[HSE06] (11-20)-oriented Ni2PdCo surface in P3m1, No. 156, t_film = 6.4 Å (remark: doubtful: the run may have ended in a false, metastable or unconverged electronic or spin state): density of states within about 0.2 eV of the Fermi energy = 0.236 states/eV per atom, degree of spin polarisation around EF = -2.54 %, largest on-site spin moment = 2.270 μ_B
[PBEsol] GdLa2O3 in P-3m1, (10-10) surface, 9.2 Å film: magnetic moment = 1.19 μ_B/atom